{"compound": "α-cristobalite SiO2(101) with 4.9 single silanols per nm², after adding 4.9 HCl per nm²", "system": "one impact of a neutral 25 eV Ar atom, incident along the normal, on a line that passes 1.69 Å from H 0.7 Å above the top and 1.79 Å from O at the top, slab at 0 K, at the moment of the greatest force on the projectile", "method": "r2SCAN", "remark": "not checked against measurements; one trajectory, not a mean", "potential energy (relative to the slab at rest and the projectile far away) [eV]": 14.03}
{"compound": "zinc blende boron nitride", "system": "C–Mg defect pair (CN–MgB), charge -1, spin 1/2, about C3v symmetry, nucleus: B with 1 C at 1.54 Å and 3 N at 1.57 to 1.58 Å, 1.54 Å from the atom with the most spin, mean of 3 alike", "method": "PBEsol on HSE06 geometries", "isotropic ¹¹B hyperfine coupling a [MHz]": -17.1, "axial ¹¹B hyperfine coupling b (A∥ = a + 2b) [MHz]": 2.70, "quadrupole coupling eQVzz/h of ¹¹B [MHz]": -1.42, "net spin on the atom (in its Voronoi cell) [electrons]": 0.007}
{"compound": "amorphous In-Ga-Zn oxide (In:Ga:Zn = 2:3:1)", "system": "Ga atom (bonded to 5 O at 1.87 to 2.15 Å), defect-free, quenched sample 7", "method": "r2SCAN with semicore states", "remark": "such values missed their lab check; a learned potential made the glass", "quadrupole coupling C_Q of ⁷¹Ga [MHz]": 32.3}
{"compound": "NH₂/H-terminated GaN(101̄0) (NH₂ on every top Ga, H on every top N) with 6.1 NH₂ nm⁻² exchanged for F", "system": "reaction NH2(surface) + 1/2 F2(g) → F(surface) + 1/2 N2(g) + H2(g), 0.99 nm² surface cell", "method": "r2SCAN+rVV10", "remark": "not checked against measurements", "mean reaction energy (from zero up to this coverage) [eV]": -2.55}
{"compound": "substitutional Sb on the W site in amorphous W₄N", "system": "average over sites", "method": "PBEsol on r2SCAN geometries", "remark": "not checked against measurements; a learned potential made the glass", "substitution energy (against bulk Sb and bulk W) [eV]": 0.99}
{"compound": "B-tantalum(V) oxide", "system": "substitutional B impurity at the O site (BO), 8f position, CN = 2 (Ta), average neighbour distance 1.92 Å", "method": "DD-RSH-CAM", "remark": "this charge state isn't settled", "distance from the B atom to its nearest neighbour, O (charge -2) [Å]": 1.43, "displacement of the B atom from the lattice site (charge -2) [Å]": 1.31, "distance from the B atom to its nearest neighbour, O (charge -3) [Å]": 1.44, "displacement of the B atom from the lattice site (charge -3) [Å]": 1.36}
{"compound": "O vacancy near the amorphous HfO₂/amorphous SiO₂ interface", "system": "2.9 Å into the amorphous HfO2 from interface 2, total charge +1, reaction: H in the O vacancy → the vacancy + H on a nearby anion", "method": "r2SCAN + transition-state theory with a kT/h prefactor", "remark": "one path at one site in one model; not checked against measurements", "log10 of the zero-point-corrected forward rate per second (at 125 °C)": -29.1, "log10 of the zero-point-corrected forward rate per second (at 400 °C)": -11.7}
{"compound": "non-crystalline InGaZnO₄", "system": "Zn atom (bonded to 4 O; 3.77 Å from the defect) at an O vacancy with one H 2.7 Å away (charge -1; as H on metal; the missing O was bonded to 1 In and 2 Zn; the metals nearest to the vacant site are Zn at 1.2 Å, Zn at 1.8 Å, In at 2.3 Å, Ga at 2.9 Å and Ga at 2.9 Å)", "method": "HSE06 on r2SCAN geometries", "remark": "such values missed their lab check; a learned potential made the glass; metals trap two of the electrons, and in HSE06 such forms are almost never as stable as charge +1; the sign means little, as η is near 1", "quadrupole coupling C_Q of ⁶⁷Zn [MHz]": -25.7}
{"compound": "Ni(CH₂CHCH₂)₂* dissociation to Ni(CH₂CHCH₂)* + CH₂CHCH₂* on Ni-precovered NiAl(110) (Al/Ni termination, 22.4 Ni adatoms nm⁻²)", "system": "surface cell area 0.94 nm²", "method": "optB88-vdW//rev-vdW-DF2", "remark": "the same calculation in rev-vdW-DF2 missed its lab check on clean surfaces' barriers; the barrier may be too high, as the path starts above the reactants' lowest state; the saddle has no imaginary mode on a rigid slab; the surface itself rearranges; the layer rearranges into a higher form than its reference, and a lower one may exist; the saddle is mainly another motion than the bond's breaking; it binds differently on the clean surface", "energy of the transition state less that on the clean surface, both relative to the gas [eV]": -2.12}
{"compound": "reaction AlH3(N(CH3)3)* → AlH2(N(CH3)3)* + H* on Al-terminated Al3Ta(110) precovered with 7.2 CH3 per nm²", "system": "surface cell area 1.4 nm²", "method": "rev-vdW-DF2", "remark": "this method missed its lab check on clean surfaces' barriers; the layer has a lower arrangement that the search missed; only an estimate, as no saddle converged; the clean surface's value is doubtful", "energy of the transition state less that on the clean surface, both relative to the gas [eV]": 0.42}
{"compound": "splitting of an adsorbed CF species into atomic C and atomic F, both adsorbed on Rh(100)", "method": "RPBE//rev-vdW-DF2", "remark": "not checked against measurements", "reaction energy (each species adsorbed separately) [eV]": -0.30}
{"compound": "gallium(III) antimonide", "space_group": "No. 216", "system": "Sb recoil, PKA coordinated by 4 Ga, 144-atom supercell, 0 K, recoil about 3° off [110] and 33° from the direction to a bonded neighbor, impact parameter 0.2 Å with the Sb atom 4.3 Å ahead, single trajectory, PKA energy 15.7 eV", "method": "HSE06 on r2SCAN geometries", "remark": "not checked against measurements", "potential energy over the perfect crystal's (at the trajectory's highest frame) [eV]": 13.81}
{"compound": "alpha-aluminium oxide", "space_group": "No. 167", "system": "Ge–N defect pair (GeAl–NO), charge +1, spin 1/2, about C1 symmetry, nucleus: Ge with 1 N at 1.85 Å and 5 O at 1.85 to 1.99 Å, part of the defect, 1.85 Å from the atom with the most spin", "method": "HSE06", "remark": "the isotropic part lacks core polarization", "isotropic ⁷³Ge hyperfine coupling a [MHz]": 19.3, "axial ⁷³Ge hyperfine coupling b (A∥ = a + 2b) [MHz]": 0.34}
{"compound": "ZB gallium(III) arsenide", "system": "Cu–Se defect pair (CuGa–SeAs), charge-state-specific ground-state geometry", "method": "DD-r2SCAN", "lowest principal value of the elastic dipole (positive if it expands the crystal) (charge -1, Fermi level at the valence band top) [eV]": -2.0, "middle principal value of the elastic dipole (positive if it expands the crystal) (charge -1, Fermi level at the valence band top) [eV]": -1.4, "highest principal value of the elastic dipole (positive if it expands the crystal) (charge -1, Fermi level at the valence band top) [eV]": -1.4}
{"compound": "beta-gallia", "system": "Ti–vacancy defect pair (TiGa–VGa), charge +1, spin 1/2, on the Ga site with 4 O at a mean 1.84 Å and the Ga site with 4 O at a mean 1.84 Å, about C2 symmetry, nucleus: Ga with 6 O at 1.92 to 2.10 Å, 1.99 Å from the atom with the most spin, mean of 4 alike", "method": "r2SCAN on HSE06 geometries", "remark": "the ground state is unsure; may be spin-contaminated; the isotropic part lacks core polarization; in a test radical the isotropic part was over 25% off the all-electron value", "isotropic ⁶⁹Ga hyperfine coupling a [MHz]": -86.0, "axial ⁶⁹Ga hyperfine coupling b (A∥ = a + 2b) [MHz]": -0.88}
{"compound": "N on O's site near the interface of amorphous Al2O3 on bixbyite In2O3(001)", "system": "7.2 Å into the bixbyite In2O3 from interface 1", "method": "HISS", "remark": "one site in one model; a metastable level in HSE06; the defect moves or rebonds away from this site; includes a wider rearrangement of the stack; an unsure charge correction; the same calculation in HSE06 missed its lab check", "transition level above valence band of bixbyite In2O3 (+4/+3) [eV]": 2.32}
{"compound": "distorted cubic TaN(100) without adsorbates", "system": "Ru atom (bonded to 7 C, and to Ta of the surface) of intact adsorbed Ru(EtCp)2, adsorption density 0.65 nm⁻²", "method": "RPBE ΔSCF on r2SCAN+rVV10 geometries", "remark": "its lab check passed, but had no case like this; the thin slab distorts; the surface is metastable, as it has a lower form; a lower magnetic state wasn't used; partly dissociated, with a bond stretched by over 18%; the slab is probably too thin, so it may be 0.4 eV off; its calibration, in a metal, may not carry over; a bond of the surface opens; less sure for a transition metal in a compound", "core-level Ru 3d5/2 binding energy (from the Fermi level, calibrated to one measured line) [eV]": 279.48}
{"compound": "reaction of ReCl₅ with HCOOH to form Re(HCOO)Cl₄ and HCl in the gas phase", "method": "collision-limit rate theory on r2SCAN-D4//ωB97X-D3(BJ)", "remark": "the same calculation in ωB97M-V missed its lab check on rates; no saddle was found, and the real rate may be far lower; strong spin-orbit coupling is left out", "log10 of an upper bound on the rate constant in cm³ molecule⁻¹ s⁻¹ (100 °C, high-pressure limit)": -10.0, "log10 of an upper bound on the rate constant in cm³ molecule⁻¹ s⁻¹ (200 °C, high-pressure limit)": -10.1, "log10 of an upper bound on the rate constant in cm³ molecule⁻¹ s⁻¹ (300 °C, high-pressure limit)": -10.2, "log10 of an upper bound on the rate constant in cm³ molecule⁻¹ s⁻¹ (400 °C, high-pressure limit)": -10.2}
{"compound": "reaction cyclo[C(CC)CHCHCHCH]* → CHCHCHCHCCC* on Mo(110) precovered with 10.7 O per nm²", "system": "surface cell area 1.12 nm²", "method": "harmonic transition-state theory on optB88-vdW//rev-vdW-DF2", "remark": "the same calculation in rev-vdW-DF2 missed its lab check on clean surfaces' barriers; the layer rearranges into a higher form than its reference, and a lower one may exist; the layer has a lower arrangement that the search missed; the barrier may be far too high, as the path may not begin at the reactant's lowest pose", "log10 of the forward rate constant in s⁻¹ (200 °C)": -1.5, "log10 of the forward rate constant in s⁻¹ (300 °C)": 1.1, "log10 of the forward rate constant in s⁻¹ (400 °C)": 2.9, "log10 of the backward rate constant in s⁻¹ (300 °C)": 5.3}
{"compound": "the reaction IrCl(CO)3* + Zn* → Ir(CO)3* + ZnCl* on Ir(111) precovered with 15.5 Zn per nm²", "system": "1.03 nm² cell", "method": "r2SCAN+rVV10//rev-vdW-DF2", "remark": "the same calculation in rev-vdW-DF2 missed its lab check on clean surfaces' barriers; it may split as it lands; the barrier may be too low, as DFT didn't follow the whole path; DFT didn't follow the whole path", "activation barrier from the separately adsorbed reactants [eV]": 0.25}
{"compound": "the aqueous conversion of [Cr(C2H8N2)2(H2O)2]³⁺ (octahedral, quartet, ligand bound by 4 amine N) to [Cr(C2H9N2)2(OH)2(H2O)2]³⁺ (octahedral, quartet, ligand bound by 2 amine N, protonated at amine N ×2)", "system": "balanced by liquid water; ligand, in any protonation state: ethylenediamine", "method": "LC-ωPBE-D3(BJ)/SMD//B3LYP-D4 with no outer waters", "remark": "not checked against measurements", "standard Gibbs energy change at 25 °C [kJ/mol]": 40.4}
{"compound": "hydroxylated monoclinic HfO2(001), with 7.6 bridging OH per nm², then modified (OH replaced by Br: 3.8 per nm²)", "system": "recoil ejection of HfBr from the surface, outward-normal kick to the whole HfBr group incl. shared ligands, 5 Hf-O and 1 Br-Hf bonds to the surface, Hf 2.60 Å below the highest atom, 1.06 nm² cell, 0 K, one trajectory, 11.91 eV recoil", "method": "r2SCAN molecular dynamics", "remark": "may be off, as the trajectory didn't conserve energy well", "angle of its flight from the normal (as the HfBrO(OH) comes clear) [degrees]": 50, "kinetic energy of its lateral motion (as the HfBrO(OH) comes clear) [eV]": 0.58, "kinetic energy of its rotation and vibration (as the HfBrO(OH) comes clear) [eV]": 0.56, "kinetic energy of the slab (as the HfBrO(OH) comes clear) [eV]": 3.32, "largest displacement in the slab (as the HfBrO(OH) comes clear) [Å]": 3.66}
{"compound": "Si(110) with a monolayer of H (one on each outermost Si atom)", "system": "etch step Cl2(g) → Cl (held as an anion, near the surface but with no covalent bond to it) + Cl (on the site's neighbour Si), with the surface's Si-Si parted, and Si-H formed (the first reaction of Cl2 near the Si-Si chain bond of (*Si)(*SiH)2SiH), 1.25 nm² surface cell", "method": "r2SCAN+rVV10", "remark": "not checked against measurements; the path was followed in a higher electronic state", "reaction energy (from the separated reactants to the product) [eV]": 0.15}
{"compound": "cubic yttrium(III) oxide", "system": "Al–Zr defect pair (AlY–ZrY), charge 0, spin 1/2, on the Y site with 6 O at a mean 2.28 Å and the Y site with 6 O at a mean 2.28 Å, about C1 symmetry, nucleus: Al with 4 O at 1.82 to 1.86 Å, part of the defect, 3.26 Å from the atom with the most spin", "method": "DD-PBE0 on HSE06 geometries", "remark": "the isotropic part lacks core polarization", "isotropic ²⁷Al hyperfine coupling a [MHz]": 34.0, "axial ²⁷Al hyperfine coupling b (A∥ = a + 2b) [MHz]": 0.51}